DFT results

When rhombohedral scandium indium chromium oxide ScIn₂CrO₆ (R3) is calculated with r²SCAN+U, the F_vib(50 K) is 66 meV atom⁻¹, the F_vib(100 K) is 65 meV atom⁻¹, the F_vib(200 K) is 57 meV atom⁻¹, the F_vib(298 K) is 43 meV atom⁻¹, the F_vib(600 K) is -39 meV atom⁻¹ and the F_vib(1000 K) is -204 meV atom⁻¹.
When Sr6ZrO8 (Fm-3m) is calculated with r2SCAN, the F_vib(50 K) is 48 meV atom⁻¹, the F_vib(100 K) is 45 meV atom⁻¹, the F_vib(200 K) is 33 meV atom⁻¹, the F_vib(298 K) is 12 meV atom⁻¹, the F_vib(600 K) is -94 meV atom⁻¹ and the F_vib(1000 K) is -292 meV atom⁻¹.
When Ni3VO4(AsO4) (C2/m) is calculated with r²SCAN+U, the F_vib(50 K) is 74 meV atom⁻¹, the F_vib(100 K) is 73 meV atom⁻¹, the F_vib(200 K) is 66 meV atom⁻¹, the F_vib(298 K) is 52 meV atom⁻¹, the F_vib(600 K) is -26 meV atom⁻¹ and the F_vib(1000 K) is -183 meV atom⁻¹.
When cubic RhAsSe (P2₁3) is calculated with r2SCAN, the F_vib(50 K) is 38 meV atom⁻¹, the F_vib(100 K) is 36 meV atom⁻¹, the F_vib(200 K) is 22 meV atom⁻¹, the F_vib(298 K) is -2 meV atom⁻¹, the F_vib(600 K) is -118 meV atom⁻¹ and the F_vib(1000 K) is -330 meV atom⁻¹.
When ZrP2O6F2 (P-3m1) is calculated with r²SCAN+rVV10, the F_vib(50 K) is 90 meV atom⁻¹, the F_vib(100 K) is 88 meV atom⁻¹, the F_vib(200 K) is 78 meV atom⁻¹, the F_vib(298 K) is 62 meV atom⁻¹, the F_vib(600 K) is -19 meV atom⁻¹ and the F_vib(1000 K) is -177 meV atom⁻¹.
We ran r2SCAN on tetragonal ordered Mg₀.₈₇₅Cd₀.₀₆₂₅Zn₀.₀₆₂₅O (P4/mmm) and found that its F_vib(50 K) is 69 meV atom⁻¹, its F_vib(100 K) is 69 meV atom⁻¹, its F_vib(200 K) is 64 meV atom⁻¹, its F_vib(298 K) is 51 meV atom⁻¹, its F_vib(600 K) is -22 meV atom⁻¹ and its F_vib(1000 K) is -175 meV atom⁻¹.
When clathrate-I silicon is calculated with r2SCAN, the F_vib(50 K) is 61 meV atom⁻¹, the F_vib(100 K) is 60 meV atom⁻¹, the F_vib(200 K) is 51 meV atom⁻¹, the F_vib(298 K) is 35 meV atom⁻¹, the F_vib(600 K) is -51 meV atom⁻¹ and the F_vib(1000 K) is -222 meV atom⁻¹.
We ran r²SCAN+rVV10 on hexagonal ordered Sr₀.₅Ca₀.₅P (P6̄2m) and found that its F_vib(50 K) is 36 meV atom⁻¹, its F_vib(100 K) is 33 meV atom⁻¹, its F_vib(200 K) is 17 meV atom⁻¹, its F_vib(298 K) is -10 meV atom⁻¹, its F_vib(600 K) is -133 meV atom⁻¹ and its F_vib(1000 K) is -356 meV atom⁻¹.
We ran r2SCAN on KSmPdO3 (C2/m) and found that its F_vib(50 K) is 50 meV atom⁻¹, its F_vib(100 K) is 48 meV atom⁻¹, its F_vib(200 K) is 34 meV atom⁻¹, its F_vib(298 K) is 12 meV atom⁻¹, its F_vib(600 K) is -95 meV atom⁻¹ and its F_vib(1000 K) is -295 meV atom⁻¹.
We ran r²SCAN+rVV10 on monoclinic EuCl₃·6H₂O (P2/c) and found that its F_vib(50 K) is 190 meV atom⁻¹, its F_vib(100 K) is 188 meV atom⁻¹, its F_vib(200 K) is 179 meV atom⁻¹, its F_vib(298 K) is 164 meV atom⁻¹, its F_vib(600 K) is 92 meV atom⁻¹ and its F_vib(1000 K) is -47 meV atom⁻¹.
We ran r²SCAN+U on monoclinic VAs₂O₇ (P2₁) and found that its F_vib(50 K) is 78 meV atom⁻¹, its F_vib(100 K) is 77 meV atom⁻¹, its F_vib(200 K) is 68 meV atom⁻¹, its F_vib(298 K) is 53 meV atom⁻¹, its F_vib(600 K) is -27 meV atom⁻¹ and its F_vib(1000 K) is -187 meV atom⁻¹.
When monoclinic In₃AsSe₃ (Cm) is calculated with r²SCAN+rVV10, the F_vib(50 K) is 24 meV atom⁻¹, the F_vib(100 K) is 17 meV atom⁻¹, the F_vib(200 K) is -9 meV atom⁻¹, the F_vib(298 K) is -47 meV atom⁻¹, the F_vib(600 K) is -205 meV atom⁻¹ and the F_vib(1000 K) is -475 meV atom⁻¹.
We ran r²SCAN+rVV10 on hexagonal cesium potassium arsenide Cs₂KAs (P6₃/mmc) and found that its F_vib(50 K) is 10 meV atom⁻¹, its F_vib(100 K) is -1 meV atom⁻¹, its F_vib(200 K) is -40 meV atom⁻¹, its F_vib(298 K) is -91 meV atom⁻¹, its F_vib(600 K) is -293 meV atom⁻¹ and its F_vib(1000 K) is -620 meV atom⁻¹.
We ran r²SCAN+rVV10 on fluorite-type barium chloride and found that its F_vib(50 K) is 22 meV atom⁻¹, its F_vib(100 K) is 17 meV atom⁻¹, its F_vib(200 K) is -8 meV atom⁻¹, its F_vib(298 K) is -44 meV atom⁻¹, its F_vib(600 K) is -200 meV atom⁻¹ and its F_vib(1000 K) is -466 meV atom⁻¹.
When orthorhombic NaCuPO₄ (P2₁2₁2₁) is calculated with r2SCAN, the F_vib(50 K) is 80 meV atom⁻¹, the F_vib(100 K) is 78 meV atom⁻¹, the F_vib(200 K) is 69 meV atom⁻¹, the F_vib(298 K) is 53 meV atom⁻¹, the F_vib(600 K) is -30 meV atom⁻¹ and the F_vib(1000 K) is -193 meV atom⁻¹.
When monoclinic barium silver aluminum sulfide Ba₂AgAlS₄ (P2₁/c) is calculated with r²SCAN+rVV10, the F_vib(50 K) is 33 meV atom⁻¹, the F_vib(100 K) is 28 meV atom⁻¹, the F_vib(200 K) is 6 meV atom⁻¹, the F_vib(298 K) is -26 meV atom⁻¹, the F_vib(600 K) is -166 meV atom⁻¹ and the F_vib(1000 K) is -410 meV atom⁻¹.